Calculated properties

Within r²SCAN, a Ga atom (bonded to 4 O; 3.42 Å from the defect) at interstitial H (charge +1; as a hydroxyl; nearest metals Zn at 2.3 Å, Zn at 2.4 Å, In at 2.5 Å, Ga at 2.7 Å and Ga at 3.4 Å) in low-density a-InGaZnO4 model with ρ = 5.53 g·cm⁻³ (remark: such values missed their lab check; a learned potential made the glass) is found to have a quadrupole coupling C_Q of ⁷¹Ga of -8.3 MHz and a field-gradient asymmetry η of 0.59.

Within rev-vdW-DF2, the decomposition of the HF adsorbate to F and H adatoms on silicon-terminated tetragonal MoSi2(112) (remark: the surface itself rearranges) is found to have a F-H distance in the transition state (breaking bond) of 1.13 Å, a magnitude of the transition state's imaginary frequency (rigid slab) of 609 cm-1, a net Bader charge on the adsorbate in the transition state of -0.36 e and a zero-point correction to the forward barrier of -0.12 eV.

a freestanding (100)-oriented Hf0.5Zr0.5O2 thin film 2 cation layers thick, cut from the ferroelectric orthorhombic Pca2_1 phase (polar axis along c, alternating Hf and Zr planes, clean surfaces labeled by the as-cut polarization) was studied in one-shot HSE06 on r2SCAN+rVV10 orbitals and geometries (remark: not checked against measurements; the film left that phase as it relaxed, and what it became depends on the search), where its excess energy per surface area (mean of both faces, relative to the crystal) equals 1.252 J/m² and its energy relative to the bulk monoclinic (P21/c) phase equals 1062.6 meV per cation.

thermal-mode ALD Mo on Mo(110) (precursor: MoOCl3, co-reactant: H2) (doses: 10 Pa for 2 s then 100 Pa for 10 s, with 5 s purges) was studied in a mean-field microkinetic model on r2SCAN+rVV10//rev-vdW-DF2 (worse than guessing on published processes) (remark: this model missed its lab check; saturation is unsure, as dense layers rebuild the surface; no growth of Mo; that may be false, as this functional puts deposition too far uphill; not yet steady), where its net Mo growth per cycle (100 °C) equals 0.00 atoms/nm².